Simulation summary

Ba$_{3}$P$_{4}$(010) (space group Fdd2, No. 43) (slab thickness = 18.3 Å) was studied in CHGNet 0.3.0 (machine-learned potential), where its surface energy equals 0.16 J/m2.
Within PBE+D3, CsRbClBr (space group P4/mmm) is found to have a calculated band gap of 4.28 eV.
Li$_{2}$NbBiO$_{6}$(11$\bar{2}$0) (space group R$\bar{3}$, No. 148) (slab thickness = 5.2 Å) was studied in PBEsol, where its ionization energy equals 6.76 eV.
Within PBEsol, a neutral interstitial oxygen atom in gray tin (Sn) (periodic cell with 32 atoms) is found to have a density of states within about 0.4 eV of the Fermi level of 0.083 states/eV per atom.
hexagonal Na$_{3}$Sb(0001) (slab thickness = 4.7 Å) was studied in HSE06, where its calculated smallest direct gap equals 1.110 eV. Experimentally, Na3Sb (hexagonal, Na3As type, P63/mmc) has a band gap of 1.1 eV (n-type).
Within HSE06, tellurium substituting for iodine in AgO$_{4}$I (space group I$\bar{4}$2m, No. 121) (-1% biaxial strain in the (001) plane (indexed on the ordered cell), 25% Te doping) (remark: doubtful) is found to have a calculated widest gap near the Fermi level of 1.029 eV, a net spin moment of the cell of 0.997 μB and a largest spin moment on one atom of 0.229 μB. In experiments on undoped AgO4I (I41/a), the band gap is 1.69 eV (direct).
Within PBE, ZrSnO$_{4}$ (space group I4$_{1}$/a, No. 88) is found to have a highest zone-centre vibration of the computed cell of 665.4 cm⁻¹.
Within PBEsol, Si substituting for P in zinc-blende BP (space group F-43m) (1 in 27) is found to have a lattice constant a of 4.525 Å, a mean distance from the doped site to its 4 nearest neighbours of 2.007 Å and a change in volume per atom of 0.276 %.
Within LDA, MnP-type NiGe(010) (slab thickness = 6.9 Å) (remark: doubtful: it includes the strain energy of another functional's geometry) is found to have a surface energy of 1.88 J/m2.
Pd4Ag5Sn3 (space group P3m1) was studied in PBEsol, where its density of states within about 0.4 eV of the Fermi level equals 0.362 states/eV per atom.
Sulfur substituting for bromine in SrHBr (space group P4/nmm, No. 129) (on 1 of 16 sublattice sites) was studied in r2SCAN+rVV10, where its net spin moment of the cell equals 1 μB and its largest spin moment on one atom equals 0.589 μB.
Within SevenNet-0 (machine-learned potential), a freestanding sheet of HfZrSeS$_{3}$O$_{2}$ (remark: doubtful: the cell and its end members may not have kept one structure) is found to have an energy of mixing from HfZrSeS5 and HfZrSeO5 as such sheets of 171.5 meV/atom.
Tellurium substituting for bromine in TiOBr (space group Pmmn, No. 59) (dopant: Te, 25%) was studied in r2SCAN+rVV10, where its lattice constant a equals 3.425 Å, its lattice constant b equals 3.884 Å, its lattice constant c equals 8.522 Å, its mean distance from the doped site to its 2 nearest neighbours equals 2.604 Å and its change in volume per atom equals 5.774 %.
Hf$_{2}$ZrS$_{4}$Se$_{2}$ (space group C2/m, No. 12) was studied in revTPSS (remark: doubtful: it includes the strain energy of another functional's geometry), where its energy of formation equals -1.52 eV/atom.
Within LDA, RbF (space group Fm$\bar{3}$m, No. 225) is found to have a lattice constant a of 5.467 Å, a density of 4.247 g/cm³, a mean distance to the nearest neighbour of 2.733 Å and a shortest distance between two atoms of 2.733 Å. When it is measured, a = 5.63 Å (NaCl structure, x-ray diffraction) and the density is 3.844 g/cm³ (NaCl structure, 298 K, X-ray density, X-ray diffraction).
RbNaLi$_{2}$O$_{2}$ (space group Pmn2$_{1}$, No. 31) was studied in SevenNet-0 (machine-learned potential), where its bulk modulus equals 29 GPa.